Computed values

formula  symmetry  method  remark  formation energy [eV per atom]
Mg4As2BrCl  P2/m  PBE+D3  doubtful: it includes the strain energy of another functional's geometry  -1.06
Ca$_3$Ni$_2$Al$_7$  R$\bar{3}$m  DFT (PBE)  -  -0.41
VSiCSn  Pmm2  DFT (PBEsol)  not the ground state; doubtful  0.62
LaHfFe$_4$Si$_4$  C2/m  DFT (PBEsol)  doubtful: it includes the strain energy of another functional's geometry  -0.63